Compound; System; Theory; Remark; Result
the reaction Ru(acac)2(CO)2* → Ru(acac)2(CO)* + CO* on Ru(0001) precovered with 5.7 NH per nm²; 1.59 nm² cell, acac: acetylacetonate; harmonic transition-state theory on optB88-vdW//rev-vdW-DF2; "the same calculation in rev-vdW-DF2 missed its lab check on clean surfaces' barriers; may be too fast, as any rise to the separated fragments isn't counted"; "log10 k_f(200 °C) in s⁻¹ 11.3; log10 k_f(300 °C) in s⁻¹ 11.5; log10 k_f(400 °C) in s⁻¹ 11.6"
reaction Co(iPr-dad)* → Co* + iPr-dad* on Co/Si-terminated CoSi(100); iPr-dad: 1,4-diisopropyl-1,4-diazabutadiene; harmonic transition-state theory on rev-vdW-DF2; "this method missed its lab check on barriers; the barrier may be too low, as DFT didn't follow the whole path; a much lower path may exist"; "log10 k_f(200 °C) in s⁻¹ -5.5; log10 k_f(300 °C) in s⁻¹ -2.2; log10 k_f(400 °C) in s⁻¹ 0.1; log10 of the backward rate constant in site⁻¹ s⁻¹ at 300 °C and unit coverages 3.8"
H-transfer step from adsorbed CH2CHCCH to the Mo(111) surface, CH2CHCCH* → CH2CHCC* + H*; -; harmonic transition-state theory on r²SCAN+rVV10//rev-vdW-DF2; the same calculation in rev-vdW-DF2 missed its lab check on barriers; "log10 k_f(200 °C) in s⁻¹ 10.2; log10 k_f(300 °C) in s⁻¹ 10.7; log10 k_f(400 °C) in s⁻¹ 11.1; log10 of the backward rate constant in site⁻¹ s⁻¹ at 300 °C and unit coverages 4.9; log10 of the reactive sticking coefficient at 300 °C 0.0"
H loss from cyclo[C(CH2CH3)CH2CH2CH2CH2]* to the surface, giving cyclo[C(CH2CH3)CH2CH2CH2CH]* + H*, on Ni/Si-terminated NiSi(111); -; harmonic transition-state theory on optB88-vdW//rev-vdW-DF2; the same calculation in rev-vdW-DF2 missed its lab check on barriers; "log10 k_f(200 °C) in s⁻¹ -0.6; log10 k_f(300 °C) in s⁻¹ 1.8; log10 k_f(400 °C) in s⁻¹ 3.4; log10 of the backward rate constant in site⁻¹ s⁻¹ at 300 °C and unit coverages -1.5"
the reaction CH3N(CH)CH* → CH3NCH* + CH* on Ni(111); -; harmonic transition-state theory on RPBE//rev-vdW-DF2; -; "log10 k_f(200 °C) in s⁻¹ 5.7; log10 k_f(300 °C) in s⁻¹ 6.9; log10 k_f(400 °C) in s⁻¹ 7.8; log10 of the backward rate constant in site⁻¹ s⁻¹ at 300 °C and unit coverages 2.6"
Br-transfer step from adsorbed W(CH3)Br to the W(110) surface, W(CH3)Br* → W(CH3)* + Br*; -; harmonic transition-state theory on optB88-vdW//rev-vdW-DF2; the same calculation in rev-vdW-DF2 missed its lab check on barriers; "log10 k_f(200 °C) in s⁻¹ 7.3; log10 k_f(300 °C) in s⁻¹ 8.2; log10 k_f(400 °C) in s⁻¹ 8.9; log10 of the backward rate constant in site⁻¹ s⁻¹ at 300 °C and unit coverages 9.6"
NiCl(ads) + H(ads) → Ni(ads) + HCl(ads) on Si-terminated NiSi2(111); -; harmonic transition-state theory on optB88-vdW//rev-vdW-DF2; "the same calculation in rev-vdW-DF2 missed its lab check on barriers; the path may rise further; only an estimate, as no saddle converged"; "log10 of the forward rate constant in site⁻¹ s⁻¹ at 200 °C and unit coverages 0.1; log10 of the forward rate constant in site⁻¹ s⁻¹ at 300 °C and unit coverages 2.5; log10 of the forward rate constant in site⁻¹ s⁻¹ at 400 °C and unit coverages 4.1; log10 of the backward rate constant in site⁻¹ s⁻¹ at 300 °C and unit coverages 11.6"
dissociation step *Rh(C2H4)F5 → *RhF5 + *C2H4 on the (110) facet of RhAl terminated by both Al and Rh; -; harmonic transition-state theory on RPBE//rev-vdW-DF2; "only an estimate, as no saddle converged; further bonds break past the saddle"; "log10 k_f(200 °C) in s⁻¹ 1.3; log10 k_f(300 °C) in s⁻¹ 3.6; log10 k_f(400 °C) in s⁻¹ 5.2; log10 of the backward rate constant in site⁻¹ s⁻¹ at 300 °C and unit coverages -7.5"
the reaction CHOH* → HCO* + H* on Co/Si-terminated CoSi2(110); -; harmonic transition-state theory on rev-vdW-DF2; this method missed its lab check on barriers; "log10 k_f(200 °C) in s⁻¹ 8.6; log10 k_f(300 °C) in s⁻¹ 9.2; log10 k_f(400 °C) in s⁻¹ 9.7; log10 of the backward rate constant in site⁻¹ s⁻¹ at 300 °C and unit coverages 5.7"
reaction cyclo[C(CHC)CHCHCHCH]* → CHCHCHC(CH)CHC* on Rh(111) precovered with 4.0 CO per nm²; simulation cell of 1.01 nm² in the surface plane; harmonic transition-state theory on optB88-vdW//rev-vdW-DF2; the same calculation in rev-vdW-DF2 missed its lab check on clean surfaces' barriers; "log10 k_f(200 °C) in s⁻¹ 0.2; log10 k_f(300 °C) in s⁻¹ 2.4; log10 k_f(400 °C) in s⁻¹ 4.0; 300 °C reverse rate constant, log10(k/s⁻¹) 8.7"
reaction Ir(hfac)* + O* → Ir* + CF3C(O)2CHC(CF3)O* on Ir(211); hfac: hexafluoroacetylacetonate; harmonic transition-state theory on rev-vdW-DF2; "this method missed its lab check on barriers; the barrier may be too low, as DFT didn't follow the whole path; a much lower path may exist"; "log10 of the forward rate constant in site⁻¹ s⁻¹ at 200 °C and unit coverages -8.9; log10 of the forward rate constant in site⁻¹ s⁻¹ at 300 °C and unit coverages -5.2; log10 of the forward rate constant in site⁻¹ s⁻¹ at 400 °C and unit coverages -2.6; log10 of the backward rate constant in site⁻¹ s⁻¹ at 300 °C and unit coverages 4.4"
the reaction MoO(NH2)* → Mo(NH2)* + O* on Mo/N-terminated β-Mo2N(001); -; harmonic transition-state theory on RPBE//rev-vdW-DF2; -; "log10 k_f(200 °C) in s⁻¹ -5.8; log10 k_f(300 °C) in s⁻¹ -2.5; log10 k_f(400 °C) in s⁻¹ -0.1; log10 of the backward rate constant in site⁻¹ s⁻¹ at 300 °C and unit coverages 12.0"
reaction Ta(N(CH3)2)4(NH)* → Ta(N(CH3)2)4* + NH* on N-terminated ε-TaN(10-11); -; harmonic transition-state theory on RPBE//rev-vdW-DF2; no saddle was found on the path; "log10 k_f(200 °C) in s⁻¹ 8.5; log10 k_f(300 °C) in s⁻¹ 9.3; log10 k_f(400 °C) in s⁻¹ 9.9; log10 of the backward rate constant in site⁻¹ s⁻¹ at 300 °C and unit coverages 5.0"
elementary step SiH2OC(CF3)(CHC(CF3)(O))* → SiH2* + hfac* over Cu(111); hfac: hexafluoroacetylacetonate; harmonic transition-state theory on r²SCAN+rVV10//rev-vdW-DF2; the same calculation in rev-vdW-DF2 missed its lab check on barriers; "log10 k_f(200 °C) in s⁻¹ 7.0; log10 k_f(300 °C) in s⁻¹ 8.0; log10 k_f(400 °C) in s⁻¹ 8.7; log10 of the backward rate constant in site⁻¹ s⁻¹ at 300 °C and unit coverages 10.5"
reaction Al(C2H5)2(acac)* → Al(C2H5)2* + acac* on Al-terminated θ-CuAl2(001); acac: acetylacetonate; harmonic transition-state theory on rev-vdW-DF2; "this method missed its lab check on barriers; the surface itself rearranges; DFT didn't follow the whole path"; "log10 k_f(200 °C) in s⁻¹ 2.9; log10 k_f(300 °C) in s⁻¹ 4.8; log10 k_f(400 °C) in s⁻¹ 6.1; log10 of the backward rate constant in site⁻¹ s⁻¹ at 300 °C and unit coverages 8.3; log10 of the reactive sticking coefficient at 300 °C 0.0"
reaction Ti(HN(CH3)2)(N(CH3)2)(NH2)* → Ti(N(CH3)2)(NH2)* + HN(CH3)2* on N/Ti-terminated TiN(100); -; harmonic transition-state theory on RPBE//rev-vdW-DF2; -; "log10 k_f(200 °C) in s⁻¹ 8.8; log10 k_f(300 °C) in s⁻¹ 9.7; log10 k_f(400 °C) in s⁻¹ 10.4; log10 of the backward rate constant in site⁻¹ s⁻¹ at 300 °C and unit coverages 9.7"
TiSi(210) surface reaction CH3CHC* → CH2CHC* + H* (Si-terminated slab, cell edges b < c < a); -; harmonic transition-state theory on RPBE//rev-vdW-DF2; -; "log10 k_f(200 °C) in s⁻¹ 6.5; log10 k_f(300 °C) in s⁻¹ 7.5; log10 k_f(400 °C) in s⁻¹ 8.2; log10 of the backward rate constant in site⁻¹ s⁻¹ at 300 °C and unit coverages 9.8"
splitting of chemisorbed CHNH2 into adsorbed CHNH and a hydrogen adatom on Si-terminated Mo3Si(110); -; harmonic transition-state theory on RPBE//rev-vdW-DF2; -; "log10 k_f(200 °C) in s⁻¹ 2.4; log10 k_f(300 °C) in s⁻¹ 4.3; log10 k_f(400 °C) in s⁻¹ 5.7; log10 of the backward rate constant in site⁻¹ s⁻¹ at 300 °C and unit coverages 7.3"
reaction CO2* → CO* + O* on Al/Ni-terminated NiAl(110) precovered with 8.5 CO per nm²; simulation cell of 0.94 nm² in the surface plane; harmonic transition-state theory on RPBE//rev-vdW-DF2; "the surface itself rearranges; the reactant is unbound in this method, so this means little"; "log10 k_f(200 °C) in s⁻¹ -7.6; log10 k_f(300 °C) in s⁻¹ -4.4; log10 k_f(400 °C) in s⁻¹ -2.1"
splitting of chemisorbed SiHI2 into adsorbed SiHI and an iodine adatom on Si-terminated NbSi2(10-12); -; harmonic transition-state theory on rev-vdW-DF2; "this method missed its lab check on barriers; no saddle, as the path falls straight to the products"; "log10 k_f(200 °C) in s⁻¹ 11.8; log10 k_f(300 °C) in s⁻¹ 11.8; log10 k_f(400 °C) in s⁻¹ 11.9; log10 of the backward rate constant in site⁻¹ s⁻¹ at 300 °C and unit coverages 4.7"
the reaction CH3CC* → CH2CC* + H* on Al-terminated Al3Ta(110); -; harmonic transition-state theory on r²SCAN+rVV10//rev-vdW-DF2; the same calculation in rev-vdW-DF2 missed its lab check on barriers; "log10 k_f(200 °C) in s⁻¹ -1.4; log10 k_f(300 °C) in s⁻¹ 1.0; log10 k_f(400 °C) in s⁻¹ 2.7; log10 of the backward rate constant in site⁻¹ s⁻¹ at 300 °C and unit coverages 5.3"
dissociation of adsorbed MoOCl3 into adsorbed MoOCl2 and Cl on Mo/Si-terminated tetragonal MoSi2(110); -; harmonic transition-state theory on RPBE//rev-vdW-DF2; -; "log10 k_f(200 °C) in s⁻¹ 10.0; log10 k_f(300 °C) in s⁻¹ 10.5; log10 k_f(400 °C) in s⁻¹ 10.9; log10 of the backward rate constant in site⁻¹ s⁻¹ at 300 °C and unit coverages 11.9; log10 of the reactive sticking coefficient at 300 °C 0.0"
dissociation of adsorbed SiFI3 into adsorbed SiFI2 and an adsorbed I atom on Si-terminated IrSi(011) (axes b < a < c); -; harmonic transition-state theory on r²SCAN+rVV10//rev-vdW-DF2; "the same calculation in rev-vdW-DF2 missed its lab check on barriers; no saddle, as the path falls straight to the products"; "log10 k_f(200 °C) in s⁻¹ 12.6; log10 k_f(300 °C) in s⁻¹ 12.6; log10 k_f(400 °C) in s⁻¹ 12.5; log10 of the backward rate constant in site⁻¹ s⁻¹ at 300 °C and unit coverages -6.2; log10 of the reactive sticking coefficient at 300 °C 0.0"
Al(N(CH3)2)* → Al* + N(CH3)2* on Al-terminated RuAl(100); -; harmonic transition-state theory on rev-vdW-DF2; this method missed its lab check on barriers; "log10 k_f(200 °C) in s⁻¹ 4.3; log10 k_f(300 °C) in s⁻¹ 5.9; log10 k_f(400 °C) in s⁻¹ 7.0; log10 of the backward rate constant in site⁻¹ s⁻¹ at 300 °C and unit coverages 9.6"
dissociation of adsorbed cyclo[C(CH3)(SiH)CHCHCHCH] into adsorbed MeCp and SiH on the Si-terminated (011) surface of PtSi (lattice parameters b < a < c); -; harmonic transition-state theory on rev-vdW-DF2; this method missed its lab check on barriers; "log10 k_f(200 °C) in s⁻¹ 7.3; log10 k_f(300 °C) in s⁻¹ 8.4; log10 k_f(400 °C) in s⁻¹ 9.2; log10 of the backward rate constant in site⁻¹ s⁻¹ at 300 °C and unit coverages 8.3"
reaction Ni(CH3N(CH2)CH2CH(CH3)O)(dmap)* → Ni(dmap)* + CH3N(CH2)CH2CH(CH3)O* on Ni-terminated δ-Ni2Si(100) (axes b < a < c); dmap: 1-dimethylamino-2-propoxide; harmonic transition-state theory on RPBE//rev-vdW-DF2; the saddle has no imaginary mode on a rigid slab; "log10 k_f(200 °C) in s⁻¹ 8.2; log10 k_f(300 °C) in s⁻¹ 9.1; log10 k_f(400 °C) in s⁻¹ 9.7; log10 of the backward rate constant in site⁻¹ s⁻¹ at 300 °C and unit coverages -3.3"
reaction CH3CH2CH2CH3* → CH3CH2CH2CH2* + H* on Si-terminated ZrSi2(021) (axes c < a < b); -; harmonic transition-state theory on RPBE//rev-vdW-DF2; "the barrier may be too low, as DFT didn't follow the whole path; the reactant is unbound in this method, so this means little"; "log10 k_f(200 °C) in s⁻¹ -4.5; log10 k_f(300 °C) in s⁻¹ -1.7; log10 k_f(400 °C) in s⁻¹ 0.2"
the reaction CH2CH* → C2H2* + H* on Si-terminated C54-TiSi2(111); -; harmonic transition-state theory on r²SCAN+rVV10//rev-vdW-DF2; the same calculation in rev-vdW-DF2 missed its lab check on barriers; "log10 k_f(200 °C) in s⁻¹ 6.4; log10 k_f(300 °C) in s⁻¹ 7.5; log10 k_f(400 °C) in s⁻¹ 8.3; log10 of the backward rate constant in site⁻¹ s⁻¹ at 300 °C and unit coverages 7.2"
the reaction N(CH3)2* → CH3NCH2* + H* on Hf/N-terminated HfN(100); -; harmonic transition-state theory on r²SCAN+rVV10//rev-vdW-DF2; "the same calculation in rev-vdW-DF2 missed its lab check on barriers; the program warned about an electronic state; the barrier may be too low, as DFT didn't follow the whole path"; "log10 k_f(200 °C) in s⁻¹ 3.7; log10 k_f(300 °C) in s⁻¹ 5.1; log10 k_f(400 °C) in s⁻¹ 6.1; log10 of the backward rate constant in site⁻¹ s⁻¹ at 300 °C and unit coverages 3.7"
TiF4* + AlH3* ⟶ AlH3F* + TiF3* step at the Al-terminated γ-TiAl (110) slab; -; harmonic transition-state theory on r²SCAN+rVV10//rev-vdW-DF2; "the same calculation in rev-vdW-DF2 missed its lab check on barriers; the slab's lower magnetic state isn't used"; "log10 of the forward rate constant in site⁻¹ s⁻¹ at 200 °C and unit coverages 6.9; log10 of the forward rate constant in site⁻¹ s⁻¹ at 300 °C and unit coverages 8.0; log10 of the forward rate constant in site⁻¹ s⁻¹ at 400 °C and unit coverages 8.8"
reaction NH2* + O* → NH* + OH* on Si-terminated tetragonal WSi2(112); -; harmonic transition-state theory on r²SCAN+rVV10//rev-vdW-DF2; "the same calculation in rev-vdW-DF2 missed its lab check on barriers; the surface itself rearranges"; "log10 of the forward rate constant in site⁻¹ s⁻¹ at 200 °C and unit coverages -0.5; log10 of the forward rate constant in site⁻¹ s⁻¹ at 300 °C and unit coverages 1.6; log10 of the forward rate constant in site⁻¹ s⁻¹ at 400 °C and unit coverages 3.2"
the reaction Co(tmeda)* → Co(CH3N(CH3)CH2CHN(CH3)CH3)* + H* on Al/Co-terminated CoAl(110); tmeda: tetramethylethylenediamine; harmonic transition-state theory on RPBE//rev-vdW-DF2; "may include the slab's own magnetism; the barrier may be too low, as DFT didn't follow the whole path"; "log10 k_f(200 °C) in s⁻¹ 1.0; log10 k_f(300 °C) in s⁻¹ 3.1; log10 k_f(400 °C) in s⁻¹ 4.6; log10 of the backward rate constant in site⁻¹ s⁻¹ at 300 °C and unit coverages 5.6"